DFT results

Crystal; Space group; Case; Method; Remark; Result
an O vacancy in amorphous In-Ga-Zn oxide (In:Ga:Zn = 3:1:2); -; 168-atom sample no. 5; r²SCAN; "a learned potential made the glass; not checked against measurements"; "mean relative energy of all O-site configurations, each locally relaxed only, vs. the lowest-energy structure found, charge +2 1.38 eV; standard deviation of the site-resolved energy over all O sites for q = +2, each only locally relaxed 0.65 eV"
clean, distorted cubic TaN(100) surface; -; "B atom (in B2H6; bonded to 4 H, and to Ta of the surface) of reacted B2H6 (rearranged), coverage 0.65 per nm²"; r2SCAN+rVV10; "the thin slab distorts; the surface is metastable, as it has a lower form; other products may be lower"; "shortest B–H bond length 1.19 Å; d_max(B–H) 1.29 Å; bond length between adsorbate B and surface Ta 2.92 Å; height h above the top non-H atom of the adsorbate-free slab 2.3 Å"
bare Mo(110) following sulfur adsorption, 14.3 × 10¹⁴ cm⁻² S added; -; 0.84 nm² cell; r2SCAN+rVV10; a rebuilt layer, which a real surface needn't reach; "Q_Bader (mean) of added S bound to 4 Mo -0.75 e; r(S-Mo), average bond length for added S atoms bonded to 4 Mo 2.485 Å"
a shorted capacitor of tetragonal (P4mm) KNbO3 (001) between MoO2-ended SrMoO3(001) electrodes; -; 17 cation planes thick, ending in KO, cubic perovskite SrMoO3 strained to fit the film, abrupt single-domain model, planes counted from the interface that the polarization points away from; r2SCAN+rVV10; not checked against measurements; "average Bader charge of the cations in cation plane 7 0.83 e; average Bader charge of the cations in cation plane 8 2.86 e; average Bader charge of the cations in cation plane 9 0.83 e; average Bader charge of the cations in cation plane 10 2.85 e; average Bader charge of the cations in cation plane 11 0.83 e; average Bader charge of the cations in cation plane 12 2.85 e"
GeH₄ on the silanol-free α-quartz SiO₂(0001) surface terminated by Si–O–Si bridges; -; coverage 0.70 per nm², intact; r2SCAN+rVV10; -; "net charge of the adsorbed species by Bader partitioning 0.01 e; change in vacuum level on adsorption 0.02 eV"
wurtzite Al₀.₆₇Sc₀.₃₃N doped with Hf (6.25% of cation sites), charge-compensated by cation vacancies (2.08% of cation sites); -; stress-free, one quasi-random Al28Sc16Hf3N48 cell, lowest unconstrained path found for polarization reversal in 48 formula units; HSE06 on r2SCAN+rVV10 geometries; not checked against measurements; energy barrier for polarization reversal 45.0 meV per formula unit
Bi; R3̄m; (011̄2) cleavage, A7 structure, cut between atomic planes 3.07 Å apart; r²SCAN; not checked against measurements; "unrelaxed work of separation (both surfaces combined) 0.935 J/m2; theoretical cohesive strength for rigid-block separation 6.62 GPa; opening δ at σ_max 0.55 Å; rigid W_sep per broken bond 0.65 eV"
cubic Y₂O₃; -; V_Y, charge -3, on the Y site with 6 O at 2.28 Å, atom: Y with 6 O at 2.14 to 2.42 Å, 3.5 Å from the defect; r²SCAN; -; "ground-state Bader charge of Y 2.19 e; Y Bader charge variation ΔQ with respect to the perfect lattice -0.01 e"
amorphous WO₃ with 4.1 OH/nm² (model of the native oxide on W); -; reaction O-H* + Mo(C6H6)2 → O-Mo(C6H6)(C6H6·H)*, 1.46 nm² cell; HSE06-D3(BJ)//r2SCAN+rVV10; "not checked against measurements; a structure isn't fully relaxed; its electronic state is in doubt; one patch of a glass that a learned potential made"; reaction energy to the adsorbed products, relative to the separated reactants -1.02 eV
H adsorbed on the Rh(111) surface with 2.5 preadsorbed EtCp ligands per nm²; -; 1.57 nm² cell; rev-vdW-DF2; -; "net charge of the adsorbed species by Bader analysis -0.19 e; adsorption-induced work function change 0.04 eV; top harmonic vibrational frequency of the adsorbed species 1119 cm-1"
SiO₂ on Si₀.₇₅Ge₀.₂₅(001) with the in-plane lattice parameter of the Si₀.₇₅Ge₀.₂₅ fixed to that of Si; -; Si dangling bond (backed by two Si and one Ge, a model of the Pb1 centre) near the interface, 1.0 Å into the Si0.75Ge0.25 from interface 1, total charge 0, reaction: Si-H + H2O → Si-OH + H2; r²SCAN; "one path at one site in one model; the products have a lower arrangement; not checked against measurements"; energy of the final state with respect to the neutral passivated site alone and a free H₂O molecule 0.38 eV
amorphous In-Ga-Zn-O (In:Ga:Zn = 4:2:3); -; In atom (bonded to 6 O at 2.05 to 2.48 Å), defect-free, quenched sample 6; r2SCAN with semicore states; "such values missed their lab check, which had only other elements; a learned potential made the glass"; ¹¹⁵In C_Q -271 MHz
ZnInGaO₄; R3m; Ce_Ga, with the pure elements as reservoirs; r2SCAN with HSE06 band edges; not checked against measurements; "defect formation energy E^f for a mid-gap Fermi level -3.50 eV; favored charge state for the Fermi level at the gap center 1 e"
gas-phase formation of RhCl(CO)₂ and SiH₂ClCH₂CHCH₂ from Rh(CH₂CHCH₂)(CO)₂ and SiH₂Cl₂ via ligand exchange; -; -; transition-state theory with Eckart tunneling on ωB97M-V//ωB97X-D3(BJ); not checked against measurements; "log10 of the fraction of collisions leading to reaction at 100 °C (high-pressure limit) -19.6; log10 of the fraction of collisions leading to reaction at 200 °C (high-pressure limit) -16.7; log10 of the fraction of collisions leading to reaction at 300 °C (high-pressure limit) -14.9; log10 of the fraction of collisions leading to reaction at 400 °C (high-pressure limit) -13.6"
4H-SiC; P6₃mc; Hf_C, on the 2b site with 4 Si neighbours at a mean 1.88 Å; r²SCAN; the spin is unsure; "on-site magnetic moment of Hf in the +1 charge state, integrated over the PAW sphere 0.34 Bohr magnetons; on-site magnetic moment of Hf in the -1 charge state, integrated over the PAW sphere 0.32 Bohr magnetons"
fluorine substituting for oxygen in amorphous indium gallium zinc oxide (In:Ga:Zn = 3:2:1); -; at an O site originally bonded to Zn at 2.01 Å, In at 2.04 Å, In at 2.10 Å, Fermi level at the conduction band minimum, against ½F2 and ½O2; HSE06 (relaxed in HSE06); "a learned potential made the glass; not checked against measurements; one site in one model"; "formation energy in charge state +1 -1.52 eV; formation energy in charge state -1 -0.21 eV"
gas-phase dissociation WO2(OEt)2 → WO2(OEt) + OEt; -; -; B2GP-PLYP-D3(BJ)//ωB97X-D3(BJ); "not checked against measurements; a structure keeps a stray imaginary mode"; D_0 4.76 eV
wurtzite AlN; P63mc; Al on N's site, charge +2; r²SCAN; such values missed their lab check, which had only other elements; "defect-induced change in the 2p binding energy of one aluminum atom 0.5 Å from the center of the defect (initial-state model, relative to the perfect crystal) 1.00 eV; defect-induced change in the 2p binding energy of one aluminum atom 2.2 Å from the center of the defect (initial-state model, relative to the perfect crystal) 0.72 eV; Al 2p binding energy shift from the defect-free crystal in the initial-state approximation, for one atom 2.3 Å from the defect centre (lower value of 2 site types at this distance) 0.88 eV; initial-state Al 2p core-level shift (CLS, binding-energy scale) from pristine bulk for one atom in the shell 2.3 Å from the defect center, higher in value of the shell's 2 site classes 1.28 eV; defect-induced change in the 2p binding energy of one aluminum atom 2.6 Å from the center of the defect (initial-state model, relative to the perfect crystal) 1.44 eV; defect-induced change in the 2p binding energy of one aluminum atom 3.2 Å from the center of the defect (initial-state model, relative to the perfect crystal) 1.32 eV"
substitutional fluorine impurity (F_O) in an amorphous oxide of In and Ga in the atomic ratio 1:5; -; at an O site originally bonded to Ga at 1.87 Å, Ga at 1.91 Å, Ga at 1.92 Å; HISS; "a learned potential made the glass; not checked against measurements; one site in one model; includes a lasting rearrangement of the glass"; (-1/+1) defect level below the bottom of the conduction band -0.34 eV
β-Si₃N₄(0001) with 6.0 OH/nm² and 6.0 NH/nm²; -; "tetrakis(dimethylamido)hafnium adsorbed on a full inhibitor layer of bis(dimethylamino)dimethylsilane (bound by SiMe2(NMe2)2 + H* → SiC4H12N* + C2H7N; 2.0 per nm²), 1.50 nm² cell"; transition-state theory on ωB97M-V//r2SCAN+rVV10; "not checked against measurements; the slab has a lower form; with estimated vibrations"; log10(k_des/s⁻¹) for molecular desorption at 150 °C 12.8
the gas-phase oxidative addition RhCl(PF3)2 + CH3CH2I → Rh(C2H5)ClI(PF3)2; -; -; ωB97X-D3(BJ); -; "S(TS) − S(separated reactants) at 298 K and 1 bar on the singlet spin surface -190.7 J/(mol K); vibrational zero-point component of Δ‡H on the singlet PES referenced to the separated reactants -0.7 kJ/mol"
otherwise H-terminated Si(110); -; band of the symmetric Si-H stretch of SiH3 bonded to Si (one mode per cell) at the reacting site after the step SiH3Cl(g) → SiH3* + Cl* (at two bonded surface atoms (bare Si and bare Si)), 1.3 nm² cell; PBEsol; the product may have lower forms; wave number (harmonic) 2129 cm-1
gaseous Ru(C2H4)(CO)3; -; name: tricarbonyl(ethylene)ruthenium; ωB97M-V//ωB97X-D3(BJ); "not checked against measurements; far from the other functionals"; AIE 6.96 eV
SiCl(CH₃)₃ adsorbed on the Cu(111) surface; -; -; RPBE//rev-vdW-DF2; the same calculation in rev-vdW-DF2 missed its lab check; "E_ads (negative if bound) 0.33 eV; energy of formation from CH₄(g), SiH₄(g), HCl(g) and H₂(g) 0.42 eV"